tetragonal disodium chromate(100) (I-42m), thickness t = 8.3 Å | WC (remark: doubtful: it includes the strain energy of another functional's geometry) | surface energy 0.33 J/m2
monoclinic VPt3S3Se5 (Cm), 2D sheet, number of layers: 1 | r²SCAN (remark: doubtful) | electron affinity 5.16 eV
tetragonal NbVMo6 (P4/mmm), point defect Ta_{Nb}, 1 out of 4 | HSE12s | density of states within about 0.4 eV of the Fermi level 0.421 states/eV per atom
tetragonal Mg2LaSi2 (P4/mmm), point defect Si_{Mg}^0, 40-atom supercell, referenced to the pure elements | r2SCAN+SOC (remark: doubtful: it includes the strain energy of another functional's geometry) | defect formation energy 1.23 eV